Ca2Tl8N (P-3m1, no. 164); r²SCAN+rVV10, from the Fermi surface; ⟨ωp⟩: 4.46 eV
ThPtCd (P-62m, no. 189); r²SCAN, from the Fermi surface; ⟨ωp⟩: 3.94 eV